At the DFT (r2SCAN) level, gamma-Mg2GeO4 (at 2.5 GPa) shows a calculated band gap of 4.15 eV. When Mg2GeO4 (spinel, Fd-3m) is measured, the optical gap is 5.1 eV (film, spectroscopic ellipsometry).
At the rev-vdW-DF2 level, SnPt2S2Se4 in P3m1 (+1.5% uniaxial strain along [0001]) shows a volume of 21.9 Å³ per atom.
At the PBEsol+SOC level, CoRh4 in I4/m (on the lattice of IrRh4) shows a density of states within about 0.2 eV of the Fermi level of 1.490 states/eV per atom, a largest spin moment on one atom of 1.752 μB and a largest orbital moment on one atom, in size of 0.091 μB.
According to PET-OMAD-S (machine-learned potential), In5GaAs2Sb4 in Pm has a lowest optical phonon at the zone centre (negative if imaginary) of 15.13 cm⁻¹.
According to hybrid DFT (HSE06), ordered Sn0.5Ge0.5Se0.25S0.25Te0.5 in Pm (at 3 GPa) has a calculated smallest direct gap of 0.326 eV.
At the TM level, ordered Hf0.75Zr0.25O2 in Amm2 shows a calculated band gap of 4.47 eV.
At the RS-DDH level, C10HgMn2O10 in P-1 shows a calculated band gap of 4.96 eV.
According to PBEsol+DMFT, VCo3 in Pm-3m has a calculated band gap of 0.00 eV.
According to DFT (LDA), La2Ni4ZnTl3 in P-4m2 has a density of states within about 0.2 eV of the Fermi level of 0.864 states/eV per atom.
At the GW (G0W0 from HSE06) level, K2MnGeF6 in R-3 (+1% biaxial strain in the (0001) plane) shows a calculated band gap of 5.80 eV.
At the PET-MAD-S 1.6 (machine-learned potential) level, ordered Mg0.5Hg0.5SnTe2 in P2/m (remark: without LO-TO splitting) shows a highest zone-center phonon of 178 cm⁻¹.
At the DFT (r2SCAN) level, Ti3Ta2NbGe4 in Amm2 (-2% biaxial strain in the (001) plane) shows a lattice constant a of 3.427 Å, a lattice constant b of 9.394 Å, a lattice constant c of 9.794 Å, a density of 9.363 g/cm³, a mean distance to the nearest neighbour of 2.555 Å and a shortest distance from Nb to its first shell of neighbours of 2.620 Å.